Calculated properties

Formula	Case	Functional	Remark	Result
hydroxyl-covered monoclinic ZrO$_{2}$(-111) with a bridging OH density of 4.5 × 10¹⁴ cm⁻²	Cl atom (bonded to 2 F, and to O of the surface) of intact adsorbed ClF3, coverage 0.75 per nm²	HSE06 ΔSCF on r2SCAN+rVV10 geometries	not checked against measurements; at best metastable, as a reacted form is lower; less sure, as electrons probably drifted into a level that the hole pulls down	Cl 2p3/2 binding energy shift relative to Cl bonded to 3 F in gas-phase ClF$_{3}$ -4.27 eV
adsorbate-free In$_{2}$O$_{3}$(111) in the bixbyite structure	Cl atom (bonded to Hf; one of 3 alike) of intact adsorbed HfCl4, coverage 0.56 per nm²	HSE06 ΔSCF on r2SCAN+rVV10 geometries	not checked against measurements; partly dissociated, with a bond stretched by over 18%; at best metastable, as a reacted form is lower	E$_{B}$(Cl 2p3/2) − E$_{B}$(Cl 2p3/2, Cl bonded to Hf in HfCl$_{4}$ gas) -2.33 eV
bare Ge(100), with buckled dimers (p(2×2))	Cl atom (bonded to Al, and to Ge of the surface) of intact adsorbed AlMe2Cl, coverage 0.78 per nm²	HSE06 ΔSCF on r2SCAN+rVV10 geometries	not checked against measurements; at best metastable, as a reacted form is lower	E$_{B}$(Cl 2p3/2) minus E$_{B}$ of Cl bonded to Al in gaseous AlMe2Cl -1.56 eV